Formula	Symmetry	Method	Energy relative to the composition-weighted average of La2PbI2 and La2GeI2 in their R-3m forms [meV atom⁻¹]
monoclinic PbLa4GeI4	C2/m	HSE06+D3	7.117